## monoclinic C7H4CoO2S [#15]
r2SCAN+rVV10 results
electrons per atom (filled shells, O 2p): 4.7
band centre from the valence band top (filled shells, O 2p): -5.23 eV
electrons per atom (filled shells, S 3p): 4.4
band centre from the valence band top (filled shells, S 3p): -3.37 eV

## rhombohedral AgIn2F7 [#166]
r2SCAN shifted to the HSE06 gap results
refractive index at 589 nm (across c): 1.60
refractive index at 589 nm (along c): 1.61